## amorphous Al2O3 surface with 7.2 OH groups per nm², band of the O-H stretch of hydrogen-bonded OH bonded to two Al (the lower in wavenumber of 2 such; one mode per cell) at the reacting site before the step O-H* + HfCl4 → O-HfCl3* + HCl, 1.1 nm² cell
PBEsol results
remark: such values missed their lab check in r2SCAN+rVV10; one small patch, and a learned potential made the glass; other bonds also changed, which the equation doesn't show
harmonic frequency: 3130 cm-1

## dangling bond on a Ge atom back-bonded to three Ge atoms, with H added, near the interface between GeO2 and Ge(001), 0.8 Å into the Ge from interface 1
r²SCAN results
remark: one site in one model; this method missed its lab check
germanium-hydrogen bond length, charge state 0: 1.527 Å
harmonic Ge-H stretching-mode wavenumber (q = 0): 2117 cm-1
anharmonic Ge–H stretching frequency, charge state 0: 2045 cm-1
harmonic vibrational frequency of the Ge-D stretch, charge 0: 1507 cm-1
anharmonic Ge-deuterium stretching vibrational frequency in the 0 charge state: 1471 cm-1